First-principles data

DFT-LDA predicts that trigonal CaAg2Se2 (#164) has a hole effective mass m_h* harmonically averaged over directions of 0.185 m0, an arithmetic mean of the Voigt and Reuss shear moduli of 26.21 GPa, a VRH Young's modulus of 69.74 GPa, a stiffness matrix element C11 of 108.2 GPa and a stiffness matrix element C12 of 55.01 GPa.